Calculated properties

| Compound | Case | Functional | Remark | Result |
|---|---|---|---|---|
| C substituting for Si at the metastable form of the coincidence interface of Si-terminated NiSi2(111) with N-terminated TiN(111) | 1 solute per 0.88 nm², 7:12 surface unit cell match, twist angle 10.9°, TiN strain -2.8% and -2.8% | RPBE | the same calculation in r2SCAN missed its lab check; an idealized interface, with no sites tried inside the TiN; the clean interface may be only metastable; the conductor would break within itself first; the fracture surfaces are metastable | Δ(2γ_int) per solute atom in the Rice-Wang model, solute on the NiSi<sub>2</sub> fracture surface (negative = embrittling) 0.42 eV |
| Sn at the [1-210](10-13) STGB in hcp Ru (tilt axis [1-210], boundary plane (10-13)) | solute concentration at the boundary of 1 atom/0.67 nm² | RPBE | only its sign in r2SCAN was checked against measurements | Rice-Wang change in work of separation per solute atom, solute at its most stable site on either fracture surface (negative if embrittling) -1.94 eV |
| Pd segregant at the Al-terminated Rh(111)/α-Al<sub>2</sub>O<sub>3</sub>(0001) coincidence interface | 1 solute per 0.75 nm², 3:1 surface unit cell match, twist angle 30°, Al<sub>2</sub>O<sub>3</sub> strain -2.2% and -2.2% | r²SCAN | this method missed its lab check; an idealized interface, with no sites tried inside the Al2O3; the cell's two interfaces act on each other across the thin layer; the host has moments that may be an artifact | Rice-Wang embrittlement energy per solute atom, signed negative for embrittlers and positive for cohesion enhancers, solute ending up on the Rh fracture surface -0.27 eV; solute-induced change in work of separation, with the solute on the Rh side after fracture -0.06 J/m^2 |
| W occupying an Al site at the coincidence-site-lattice Σ7 (321)[-111] symmetric tilt boundary in CsCl-type RuAl | solute concentration at the boundary of 1 atom/1.00 nm² | PBEsol | not checked against measurements | Rice-Wang change in work of separation per solute atom, solute at its most stable site on either fracture surface (negative if embrittling) -0.19 eV |
| Sb at the coincidence interface of Cu(111) with bcc Ta(110) | one solute atom per 0.78 nm², matched at 14:10 surface cells, rotated by 10.2°, Ta strained by 3.1% and -2.7% | r²SCAN | this method missed its lab check; an idealized interface, with no sites tried inside the Ta; the conductor would break within itself first | Rice-Wang embrittlement energy per solute atom, signed negative for embrittlers and positive for cohesion enhancers, solute ending up on the Ta fracture surface -1.99 eV; solute-induced change in work of separation, with the solute on the Ta side after fracture -0.41 J/m^2 |
| Ti substituting for Si at the (103)[010] symmetric tilt grain boundary in C11b WSi2 | one solute atom per 1.00 nm² | RPBE | not checked against measurements | Rice-Wang change in work of separation per solute atom, solute at its most stable site on either fracture surface (negative if embrittling) 0.01 eV |
| Ru substituting for Si at the coincidence interface of tetragonal WSi2(110) with Ti-terminated TiN(111) | one solute atom per 0.71 nm², matched at 4:9 surface cells, rotated by 0.2°, TiN strained by 1.2% and 0.4% | r²SCAN | this method missed its lab check; an idealized interface, with no sites tried inside the TiN; the conductor would break within itself first | Δ(2γ_int) per solute atom in the Rice-Wang model, solute on the TiN fracture surface (negative = embrittling) 0.85 eV; change in work of separation per unit area, solute on the TiN fracture surface 0.19 J/m^2 |
| H dopant in an interstitial position at the Σ5 [001](310) symmetric tilt grain boundary in IrAl of CsCl type | solute concentration at the boundary of 1 atom/0.85 nm² | PBEsol | not checked against measurements; on the faces it's nearly two separate defects | Rice-Wang change in work of separation per solute atom, solute at its most stable site on either fracture surface (negative if embrittling) -0.97 eV |